Calculations on the reaction S(g) → S(surface) on S adsorbed on clean Al(110), coverage 6.7 nm⁻² (A = 0.90 nm² per surface cell) with RPBE//r2SCAN+rVV10 (remark: r2SCAN+rVV10 missed its lab check; a rebuilt layer, which a real surface needn't reach) yield a mean reaction energy (from zero up to this coverage) of -4.57 eV.
Calculations on the reaction OH(surface) + 1/2 Cl2(g) → Cl(surface) + 1/2 O2(g) + 1/2 H2(g) on β-Si3N4(0001) terminated by 6.0 OH and 6.0 NH per nm², after substitution of 2.0 OH per nm² by Cl (A = 1.50 nm² per surface cell) with HSE06//r2SCAN+rVV10 (remark: not checked against measurements; the starting surface has a lower form) yield a mean reaction energy (from zero up to this coverage) of 1.90 eV.